crystal; space group; case; functional; result
Ca2MgNBi; P4/mmm, no. 123; -; r²SCAN; "lattice parameter along the a axis 4.948 Å; c-axis length 4.349 Å; D_calc 5.107 g/cm^3; mean nearest-neighbor separation 2.518 Å"
PtAu4; I4/m, no. 87; -; r²SCAN; "lattice parameter along the a axis 6.437 Å; c-axis length 4.107 Å; D_calc 19.19 g/cm^3; mean nearest-neighbor separation 2.869 Å; distance from platinum to the closest atom in its first coordination shell 2.875 Å; longest Pt–neighbour distance in the first coordination sphere 2.886 Å"
CsNa2Bi; Pmmn; -; HSE06; "lattice parameter along the a axis 5.512 Å; b 7.661 Å; c-axis length 7.837 Å; D_calc 3.892 g/cm^3; mean nearest-neighbor separation 3.449 Å; distance from sodium to the closest atom in its first coordination shell 3.232 Å"
Na2YInI6; R3, no. 146; -; r²SCAN; "lattice parameter along the a axis 8.033 Å; c-axis length 22.23 Å; D_calc 4.054 g/cm^3; mean nearest-neighbor separation 3.109 Å; average distance from Na to its 6 nearest neighbors 3.237 Å"
CdZn4S4Te; R3m; -; r²SCAN; "lattice parameter along the a axis 3.977 Å; c-axis length 49.09 Å; D_calc 4.666 g/cm^3; mean nearest-neighbor separation 2.382 Å"
Cs2AcLaSeS3; Pm, no. 6; -; r²SCAN; "lattice parameter along the a axis 7.699 Å; b 4.447 Å; c-axis length 8.577 Å; D_calc 4.786 g/cm^3; mean nearest-neighbor separation 3.119 Å; ∠(a, c) of the conventional cell 107.6 degrees"
Cs2PoI6; I4/m; +1.5% biaxial strain in the (001) plane; r²SCAN; "lattice parameter along the a axis 8.600 Å; c-axis length 11.84 Å; D_calc 4.690 g/cm^3; mean nearest-neighbor separation 3.285 Å; distance from polonium to the closest atom in its first coordination shell 3.008 Å; longest Po–neighbour distance in the first coordination sphere 3.015 Å"
TaRh2Al; P4/mmm, no. 123; -; r²SCAN; "lattice parameter along the a axis 2.887 Å; c-axis length 6.911 Å; D_calc 11.93 g/cm^3; mean nearest-neighbor separation 2.624 Å; average distance from Rh to its 13 nearest neighbors 2.776 Å"